With LAK on r2SCAN geometries, we obtain for a Zn atom (neighbours O at 1.94, 1.98 and 2.06 Å; H at 1.72 and 1.74 Å; nearest metal Zn at 2.71 Å; 1.72 Å from the defect) at an O vacancy holding two H (charge +1; as two H on metals; the missing O was bonded to 1 Ga and 3 Zn; nearest metals Zn at 1.8 Å, Zn at 1.9 Å, Zn at 2.6 Å, Ga at 3.1 Å and In at 3.4 Å) in amorphous InGaZnO4 (a-InGaZnO4) (remark: a learned potential made the glass; the structure isn't a minimum in HSE06; this form is never the stable one in HSE06) an integrated s spin density within the atom's PAW sphere of -0.012 electrons, an atomic p spin population (PAW sphere) of -0.004 electrons and an on-site d spin population (PAW sphere) of 0.080 electrons.
Calculations on one Re atom on free-standing monolayer 1H-WSe2 with two Se vacancies, one in each face and as close as they can be with rev-vdW-DF2 on r2SCAN+rVV10 geometries (remark: the same calculation in r2SCAN+rVV10 missed its lab check; a second code binds it more weakly) yield an E_bind at the most favourable binding site, free-atom reference, positive when bound of 4.68 eV and a transition-state energy relative to the isolated atom, for passage through the sheet of -3.41 eV.
Calculations on Al_Hf–V_O at the head-to-tail 90° (011) DW in o-HfO2 (Pca21) (a twin that exchanges b and c, by the operation (a,c,b), charge +1, defect at (0, 0, 0) and (0.25, -0.25, -0.25) of the non-polar parent's cell, 3-fold O site, one defect per 74 Å² of wall) with LDA on r2SCAN+rVV10 geometries (remark: not checked against measurements; the periodic cell distorts the wall's potential step; the wall slides freely from some places; uncorrected for its images' field, which can attract the wall) yield a defect–domain-wall binding energy (positive = attractive) of 0.810 eV.
Calculations on the reaction cyclo[CCH2CHCHCHCHCHCH]* → CH2CCHCHCHCHCHCH* on Al-terminated θ-CuAl2(001) with harmonic transition-state theory on rev-vdW-DF2 (remark: this method missed its lab check on barriers) yield a log10 of the forward rate constant in s⁻¹ at 200 °C of 0.5, a log10 of the forward rate constant in s⁻¹ at 300 °C of 2.7, a log10 of the forward rate constant in s⁻¹ at 400 °C of 4.3 and a common logarithm of the rate constant of the back reaction in s⁻¹ at 300 °C of -4.3.
Calculations on the intrinsic-type stacking fault on the (111) plane of BN [No. 216] (ε⊥ = −3% (tension positive), energies as enthalpies at the resulting constant normal stress) with LDA on r2SCAN geometries (remark: not checked against measurements) yield a fault energy per unit area of 329 mJ/m².
Calculations on the loss of F⁻ from TaH2F on gas-phase electron attachment to leave neutral TaH2 with B2GP-PLYP-D3(BJ)//ωB97X-D3(BJ) (remark: not checked against measurements; a ground state's spin is unsure) yield a 0 K thermochemical threshold energy of 3.57 eV.
Calculations on the aqueous cleavage of the Si-B bond of Si(OH)3-BH3⁻ (a cluster model of boron-doped silicon) by water (neat H₂O, direct path not via an adduct, 3 added explicit H₂O) with ωB97M-V/SMD//B3LYP-D4 (remark: this method missed its lab check) yield a relative electronic energy of the pre-reactive complex (separated reactants set to zero) of -38.7 kJ mol⁻¹, an electronic energy of the first transition state relative to the separated reactants (2 H transfers) of 103.1 kJ/mol, an electronic energy of the first intermediate relative to the separated reactants (with the bond whole) of 26.9 kJ/mol, an electronic energy change from the isolated reactants to transition state 2 (2 transfers of hydrogen) of 35.6 kJ mol⁻¹, an electronic energy of the second intermediate relative to the separated reactants (with the bond whole) of -14.9 kJ/mol and an electronic energy of the third transition state relative to the separated reactants (Si-O forms, Si-B breaks and 3 H transfers) of 21.9 kJ/mol.
With ωB97M-V//ωB97X-D3(BJ), we obtain for the gas-phase dissociation NbO2⁺ → NbO + O⁺ (remark: not checked against measurements) an energy of dissociation at 0 K of 12.41 eV.